Simulation summary

Crystal & Space group & System & Method & Remark & Maximum zone-center phonon frequency (no LO-TO splitting) [1/cm] \\
\hline
MoOs3 & Pmmn, no. 59 & - & MACE-MPA-0 (machine-learned potential) & without LO-TO splitting & 195 \\
AuSnBi & R-3m, no. 166 & - & rVV10 & without LO-TO splitting & 119 \\
Pb6SSe2Te3 & C2/m & - & PET-MAD-S 1.6 (machine-learned potential) & without LO-TO splitting & 163 \\
Fe5CoNi4 & Cmmm & - & EAM (force field) & without LO-TO splitting & 297 \\
Pd5Ag2Sb & I4/mmm, no. 139 & - & PET-OMat-S (machine-learned potential) & without LO-TO splitting & 192 \\
ZrNiSi3 & P2/m, no. 10 & - & PBEsol & without LO-TO splitting & 513 \\
TaAlCo4Mo2 & P-4m2 & - & PET-OMat-S (machine-learned potential) & without LO-TO splitting & 360 \\
Zr2MoGe2 & P4/mbm, no. 127 & - & PET-OMAD-S (machine-learned potential) & without LO-TO splitting & 294 \\
Ti2Ir4Ni2B & I4/mmm, no. 139 & - & PBEsol & without LO-TO splitting & 731 \\
BaScB2O6 & R-3 & - & SevenNet-0 (machine-learned potential) & without LO-TO splitting & 1070 \\
CCrMo & P3m1, no. 156 & - & PET-OMat-S (machine-learned potential) & without LO-TO splitting & 656 \\
BaRhO6Br & P312, no. 149 & - & HSE06 & without LO-TO splitting & 703 \\
FeMo & Pm-3m, no. 221 & - & PBEsol & without LO-TO splitting & 153 \\
KrF3 & P2_1/c, no. 14 & 1 GPa & r2SCAN+D3(BJ) & without LO-TO splitting & 585 \\
TaRhCoZn & F-43m & - & WC & without LO-TO splitting & 212 \\
Ta4NbMo5 & P4/mmm, no. 123 & - & SevenNet-l3i5 (machine-learned potential) & without LO-TO splitting & 203 \\